MACE-MPA-0 (machine-learned potential) predicts that Ti4GaB2S [P-6m2] has a shear modulus (Hill average) of 81.43 GPa, a Young's modulus (Hill average) of 203.1 GPa, an elastic constant C11 of 219.3 GPa, an elastic constant C12 of 74.73 GPa, an elastic constant C13 of 92.95 GPa and an elastic constant C33 of 251.2 GPa.